Computed values

a collision-limit estimate on ωB97M(2)//PBE0-D3(BJ) run on gas-phase reaction Ca(thd)2 → Ca(thd) + thd, thd: 2,2,6,6-tetramethyl-3,5-heptanedionato (remark: not checked against measurements) finished: maximum possible log10 k∞ at 200 °C, k∞ in s⁻¹ = -35.3, maximum possible log10 k∞ at 300 °C, k∞ in s⁻¹ = -25.3, maximum possible log10 k∞ at 400 °C, k∞ in s⁻¹ = -18.3
DD-PBE0 on HSE06 geometries run on Si, Re interstitial (Re_i), charge 0, spin 1/2, about D2 symmetry, nucleus: Re with 10 Si at 2.45 to 2.73 Å, part of the defect and with the most spin (remark: transition-metal guests' couplings missed their lab check; sensitive to the k-mesh; the orbital term is left out, and may be large) finished: isotropic ¹⁸⁷Re hyperfine coupling a = -70.2 MHz, axial ¹⁸⁷Re hyperfine coupling b (A∥ = a + 2b) = -50.8 MHz